Computed values

Compound	Theory	Remark	E_ads (vs. isolated atom, negative = bound) [eV]
single Ir atom adsorbed on Cu(111) at a biaxial strain of −3%	r2SCAN+rVV10	this method missed its lab check on metal adatoms	-4.203
single Ti adatom on a pseudomorphic Ti monolayer on Ta(110)	r2SCAN+rVV10	this method missed its lab check on metal adatoms; functionals disagree on its spin; the added element's arrangement is assumed	-3.697